DFT results

| Compound | Space group | System | Method | Remark | Result |
|---|---|---|---|---|---|
| Pb$_{5}$S$_{5}$SeSn | P3m1, #156 | +1.2% biaxial strain in the (0001) plane | PET-MAD-S 1.6 (machine-learned potential) | - | energy relative to the unstrained cell 1.652 meV/atom; mean in-plane stress, positive in tension 0.822 GPa |
| Au$_{6}$In$_{3}$Nb$_{2}$Ta | Cmmm, #65 | - | LDA | doubtful: it includes the strain energy of another functional's geometry | energy of formation -0.14 eV/atom |